First-principles data

crystal, system, theory, shortest distance from the central niobium atom to a ligand oxygen atom [Å], max. central atom-ligand distance d(Nb-O) [Å], minimum bond angle θ(O–Nb–O) [deg], largest oxygen–niobium–oxygen bond angle [deg]
gaseous NbO(OH)(OiPr)2⁻, "doublet, anion of: hydroxodiisopropoxooxoniobium", ωB97X-D3(BJ), 1.749, 2.018, 95, 132